Computed values

Q: What does r2SCAN meta-GGA give for Zr2Ta4C5 (space group C2/m)?
A: The formation energy is -0.85 eV atom⁻¹.

Task: estimate the r2SCAN+rVV10 result for NaGdHg30Se8S24 (space group Cm).
Answer: cell volume per atom 26.4 Å³/atom

Q: What does r2SCAN meta-GGA give for Ta2WCo3Ga2As (space group C222)?
A: The bulk modulus B is 206 GPa.

Task: estimate the r2SCAN meta-GGA result for the (02-21) surface of MnCo6Ni6B (space group R-3).
Answer: γ_surf 2.23 J m⁻²

Task: estimate the r2SCAN meta-GGA result for TaPd9In2(113) (space group P4/mmm).
Answer: γ_surf 1.54 J m⁻²

Q: What does r2SCAN meta-GGA give for Ti4N5 (space group I4/m) (slab: large)?
A: The r²SCAN adsorption energy difference ΔE_Cl − ΔE_OH is -0.47 eV.

Task: estimate the scattering in proportion to the density of states in r2SCAN with spin-orbit coupling result for MgHgIn4Se8 (space group F-43m) (temperature: 300, doping: 20).
Answer: Seebeck coefficient at 300 K and a hole concentration of 10²⁰ cm⁻³ (scattering rate proportional to the DOS) 209 uV/K

Q: What does r2SCAN+rVV10 give for Mg4CdTe5(010) (space group Cm) (against: water)?
A: The ionization potential (semilocal DFT) is 5.97 eV and the semilocal electron affinity χ = E_vac − E_C is 3.20 eV.

Task: estimate the r2SCAN meta-GGA result for Ag2FeCrSe4 (space group R3m).
Answer: net spin moment 0.37 μB per atom

Task: estimate the r2SCAN meta-GGA result for CaCo2NiB2 (space group Cmmm) (spin-restricted).
Answer: computed bandgap energy 0.00 eV

Task: estimate the r2SCAN+U result for Ba16SrCu8Te7O48 (space group P4/mmm).
Answer: cell volume per atom 13.9 Å³/atom

Task: estimate the r2SCAN+U, at the ground state's structure result for La2Be2O5 (space group C2/c).
Answer: estimated E_C − E_5d(Ce³⁺) 0.34 eV

Task: estimate the r2SCAN meta-GGA result for Zn8Al8BiAs7S8(31-1) (space group Cm).
Answer: γ_surf 0.59 J m⁻²

Q: What does r2SCAN meta-GGA give for HfZr2WC4(10-10) (space group P6_3mc)?
A: The γ_surf is 2.46 J m⁻².

Task: estimate the r2SCAN meta-GGA result for CdZnSi2P4 (space group I-4).
Answer: high-frequency dielectric constant ε_∞ (r2SCAN) 9.63

Q: What does r2SCAN meta-GGA give for CuIn2VSe4 (space group C2)?
A: The high-frequency dielectric constant ε_∞ (r2SCAN) is 13.10.

Q: What does band alignment in G0W0 (on r2SCAN's bands) give for the (01-12) surface of TlIn3(BO3)4 (space group R-3c)?
A: The G0W0 ionization potential is 8.89 eV and the G0W0 electron affinity of the most stable surface is 4.34 eV.

Task: estimate the r2SCAN meta-GGA result for YSiO(10-14) (space group R-3m) (remark: on (10−14), with the saddle 0.01 eV below the gas).
Answer: NH3 dissociation barrier starting from the gas-phase molecule at the r2SCAN level 0.00 eV

Q: What does r2SCAN+rVV10 give for the v_Cd[0] defect in Hg2Cd3TeS4 (space group I-4m2)?
A: The ΔM_tot per vacancy is 0.12 μB.

Task: estimate the G0W0@r2SCAN (with r2SCAN's spin-orbit coupling added) result for Y4O4TeF2 (space group R-3m).
Answer: computed lowest direct G₀W₀ quasiparticle gap including SOC 2.14 eV and computed energy difference between the lowest direct and fundamental quasiparticle gaps (G₀W₀ including spin–orbit coupling) 0.00 eV

Task: estimate the HSE06 hybrid DFT result for KNbO2 (space group P6_3/mmc).
Answer: computed smallest direct gap 2.45 eV and computed E_g (with SOC) 2.10 eV

Q: What does r2SCAN meta-GGA give for Ti5As4 (space group P6_3/mcm)?
A: The computed bandgap energy is 0.00 eV.

Task: estimate the r2SCAN+rVV10 result for a neutral Bi vacancy in LiBiS2 (space group I41/amd) (Bi-rich).
Answer: formation energy E_f 2.55 eV

Task: estimate the r2SCAN meta-GGA result for NbAsS2 (space group P-3m1).
Answer: crystal density 4.45 g cm⁻³, E_compound − E_competing phases 11 meV per atom, cohesive energy 4.70 eV atom⁻¹ and DOS at E_F 0.23 per eV per atom